Simulation summary

Within binary-encounter-Bethe (BEB) theory on Hartree-Fock orbitals with an ωB97M-V threshold, gaseous AlH(AsH3) (name: (arsine)hydridoaluminium) (remark: not checked against measurements) is found to have a peak total electron-impact ionization cross section of 10.2 Å² and an electron energy at the peak of the ionization cross section of 49 eV.

gaseous NClBr (name: bromochloronitrogen) was studied in binary-encounter-Bethe (BEB) theory on Hartree-Fock orbitals with an ωB97M-V threshold (remark: not checked against measurements), where its peak total electron-impact ionization cross section equals 8.50 Å² and its electron energy at the peak of the ionization cross section equals 71 eV.

Within binary-encounter-Bethe (BEB) theory on Hartree-Fock orbitals with an ωB97M-V threshold, gaseous PtI3 (name: platinum triiodide) (remark: not checked against measurements; Hartree-Fock's electronic state may differ from DFT's) is found to have a peak total electron-impact ionization cross section of 19.7 Å² and an electron energy at the peak of the ionization cross section of 60 eV.

gaseous In(NMe3) (name: (trimethylamine)indium) was studied in binary-encounter-Bethe (BEB) theory on Hartree-Fock orbitals with an ωB97M-V threshold (remark: not checked against measurements), where its peak total electron-impact ionization cross section equals 15.8 Å² and its electron energy at the peak of the ionization cross section equals 67 eV.

gaseous CF3CH2 (name: 2,2,2-trifluoroethyl radical) was studied in binary-encounter-Bethe (BEB) theory on Hartree-Fock orbitals with an ωB97M-V threshold, where its peak total electron-impact ionization cross section equals 6.44 Å².

gaseous HfF(NMe2)3 (name: tris(dimethylamido)fluorohafnium) was studied in binary-encounter-Bethe (BEB) theory on Hartree-Fock orbitals with an ωB97M-V threshold (remark: not checked against measurements; Hartree-Fock's electronic state may differ from DFT's), where its peak total electron-impact ionization cross section equals 27.4 Å² and its electron energy at the peak of the ionization cross section equals 80 eV.

gaseous GeHMe2 (name: hydridodimethylgermanium) was studied in binary-encounter-Bethe (BEB) theory on Hartree-Fock orbitals with an ωB97M-V threshold (remark: not checked against measurements), where its peak total electron-impact ionization cross section equals 10.1 Å² and its electron energy at the peak of the ionization cross section equals 65 eV.

gaseous MeOH (name: methanol) was studied in binary-encounter-Bethe (BEB) theory on Hartree-Fock orbitals with an ωB97M-V threshold, where its peak total electron-impact ionization cross section equals 4.81 Å².

gaseous SiCl2(NH3) (name: amminedichlorosilicon) was studied in binary-encounter-Bethe (BEB) theory on Hartree-Fock orbitals with an ωB97M-V threshold (remark: not checked against measurements), where its peak total electron-impact ionization cross section equals 12.8 Å² and its electron energy at the peak of the ionization cross section equals 66 eV.

gaseous SiMe3(nBu) (name: butyltrimethylsilane) was studied in binary-encounter-Bethe (BEB) theory on Hartree-Fock orbitals with an ωB97M-V threshold (remark: not checked against measurements), where its peak total electron-impact ionization cross section equals 22.6 Å² and its electron energy at the peak of the ionization cross section equals 72 eV.

gaseous MoCl5(NH2) (name: amidopentachloromolybdenum) was studied in binary-encounter-Bethe (BEB) theory on Hartree-Fock orbitals with an ωB97M-V threshold (remark: not checked against measurements; Hartree-Fock's electronic state may differ from DFT's), where its peak total electron-impact ionization cross section equals 21.2 Å² and its electron energy at the peak of the ionization cross section equals 74 eV.

Within binary-encounter-Bethe (BEB) theory on Hartree-Fock orbitals with an ωB97M-V threshold, gaseous PbS (name: lead monosulfide) (remark: not checked against measurements; too low, as an outer core shell is left out) is found to have a peak total electron-impact ionization cross section of 9.34 Å² and an electron energy at the peak of the ionization cross section of 48 eV.

gaseous CF3CH=CF2 (name: 1,1,3,3,3-pentafluoropropene) was studied in binary-encounter-Bethe (BEB) theory on Hartree-Fock orbitals with an ωB97M-V threshold, where its peak total electron-impact ionization cross section equals 9.09 Å².

gaseous MoO2(NEt2) (name: (diethylamido)dioxomolybdenum) was studied in binary-encounter-Bethe (BEB) theory on Hartree-Fock orbitals with an ωB97M-V threshold (remark: not checked against measurements; Hartree-Fock's electronic state may differ from DFT's), where its peak total electron-impact ionization cross section equals 18.3 Å² and its electron energy at the peak of the ionization cross section equals 84 eV.

Within binary-encounter-Bethe (BEB) theory on Hartree-Fock orbitals with an ωB97M-V threshold, gaseous SiCpF (name: (cyclopentadienyl)fluorosilicon) (remark: not checked against measurements) is found to have a peak total electron-impact ionization cross section of 14.4 Å² and an electron energy at the peak of the ionization cross section of 74 eV.

Within binary-encounter-Bethe (BEB) theory on Hartree-Fock orbitals with an ωB97M-V threshold, gaseous NbMe (name: methylniobium) (remark: not checked against measurements; Hartree-Fock's electronic state may differ from DFT's) is found to have a peak total electron-impact ionization cross section of 9.77 Å² and an electron energy at the peak of the ionization cross section of 59 eV.

Within binary-encounter-Bethe (BEB) theory on Hartree-Fock orbitals with an ωB97M-V threshold, gaseous CrH2 (name: chromium dihydride) (remark: not checked against measurements; its ionization threshold is unsure; Hartree-Fock's electronic state may differ from DFT's) is found to have a peak total electron-impact ionization cross section of 5.32 Å² and an electron energy at the peak of the ionization cross section of 60 eV.

Within binary-encounter-Bethe (BEB) theory on Hartree-Fock orbitals with an ωB97M-V threshold, gaseous SiMeF (name: fluoro(methyl)silicon) (remark: not checked against measurements) is found to have a peak total electron-impact ionization cross section of 6.97 Å² and an electron energy at the peak of the ionization cross section of 74 eV.

gaseous WO(OMe)2 (name: dimethoxooxotungsten) was studied in binary-encounter-Bethe (BEB) theory on Hartree-Fock orbitals with an ωB97M-V threshold (remark: not checked against measurements; Hartree-Fock's electronic state may differ from DFT's), where its peak total electron-impact ionization cross section equals 14.3 Å² and its electron energy at the peak of the ionization cross section equals 84 eV.

gaseous Mg(OH)2 (name: dihydroxomagnesium) was studied in binary-encounter-Bethe (BEB) theory on Hartree-Fock orbitals with an ωB97M-V threshold (remark: not checked against measurements), where its peak total electron-impact ionization cross section equals 6.45 Å² and its electron energy at the peak of the ionization cross section equals 82 eV.

gaseous CoCp(CO) (name: carbonyl(cyclopentadienyl)cobalt) was studied in binary-encounter-Bethe (BEB) theory on Hartree-Fock orbitals with an ωB97M-V threshold (remark: not checked against measurements; Hartree-Fock's electronic state may differ from DFT's), where its peak total electron-impact ionization cross section equals 15.5 Å² and its electron energy at the peak of the ionization cross section equals 84 eV.

gaseous CoF (name: cobalt monofluoride) was studied in binary-encounter-Bethe (BEB) theory on Hartree-Fock orbitals with an ωB97M-V threshold (remark: not checked against measurements; Hartree-Fock's electronic state may differ from DFT's; a ground state's spin is unsure; spin-contaminated), where its peak total electron-impact ionization cross section equals 4.18 Å² and its electron energy at the peak of the ionization cross section equals 100 eV.

Within binary-encounter-Bethe (BEB) theory on Hartree-Fock orbitals with an ωB97M-V threshold, gaseous W(NtBu)2 (name: bis(tert-butylimido)tungsten) (remark: not checked against measurements; Hartree-Fock's electronic state may differ from DFT's; spin-contaminated) is found to have a peak total electron-impact ionization cross section of 30.4 Å² and an electron energy at the peak of the ionization cross section of 74 eV.

Within binary-encounter-Bethe (BEB) theory on Hartree-Fock orbitals with an ωB97M-V threshold, gaseous AlPhCl2 (name: dichloro(phenyl)aluminium) (remark: not checked against measurements) is found to have a peak total electron-impact ionization cross section of 20.6 Å² and an electron energy at the peak of the ionization cross section of 72 eV.

Within binary-encounter-Bethe (BEB) theory on Hartree-Fock orbitals with an ωB97M-V threshold, gaseous TaCl2Br (name: bromodichlorotantalum) (remark: not checked against measurements; Hartree-Fock's electronic state may differ from DFT's; a ground state's spin is unsure) is found to have a peak total electron-impact ionization cross section of 14.2 Å² and an electron energy at the peak of the ionization cross section of 68 eV.

Within binary-encounter-Bethe (BEB) theory on Hartree-Fock orbitals with an ωB97M-V threshold, gaseous MnBr2 (name: manganese dibromide) (remark: not checked against measurements; its ionization threshold is unsure; Hartree-Fock's electronic state may differ from DFT's) is found to have a peak total electron-impact ionization cross section of 11.1 Å² and an electron energy at the peak of the ionization cross section of 63 eV.

Within binary-encounter-Bethe (BEB) theory on Hartree-Fock orbitals with an ωB97M-V threshold, gaseous LaH (name: lanthanum monohydride) (remark: not checked against measurements; its ionization threshold is unsure; Hartree-Fock's electronic state may differ from DFT's; spin-contaminated) is found to have a peak total electron-impact ionization cross section of 9.59 Å² and an electron energy at the peak of the ionization cross section of 38 eV.

Within binary-encounter-Bethe (BEB) theory on Hartree-Fock orbitals with an ωB97M-V threshold, gaseous BeMe (name: methylberyllium) (remark: not checked against measurements) is found to have a peak total electron-impact ionization cross section of 5.53 Å² and an electron energy at the peak of the ionization cross section of 60 eV.

Within binary-encounter-Bethe (BEB) theory on Hartree-Fock orbitals with an ωB97M-V threshold, gaseous THF (name: tetrahydrofuran) is found to have a peak total electron-impact ionization cross section of 11.4 Å².

Within binary-encounter-Bethe (BEB) theory on Hartree-Fock orbitals with an ωB97M-V threshold, gaseous RuOI (name: iodooxoruthenium) (remark: not checked against measurements; its ionization threshold is unsure; Hartree-Fock's electronic state may differ from DFT's; a ground state's spin is unsure) is found to have a peak total electron-impact ionization cross section of 11.0 Å² and an electron energy at the peak of the ionization cross section of 66 eV.

gaseous SiCl2(NCMe) (name: (acetonitrile)dichlorosilicon) was studied in binary-encounter-Bethe (BEB) theory on Hartree-Fock orbitals with an ωB97M-V threshold (remark: not checked against measurements), where its peak total electron-impact ionization cross section equals 15.8 Å² and its electron energy at the peak of the ionization cross section equals 68 eV.

gaseous Ge(SMe)4 (name: tetrakis(methanethiolato)germane) was studied in binary-encounter-Bethe (BEB) theory on Hartree-Fock orbitals with an ωB97M-V threshold (remark: not checked against measurements), where its peak total electron-impact ionization cross section equals 29.1 Å² and its electron energy at the peak of the ionization cross section equals 66 eV.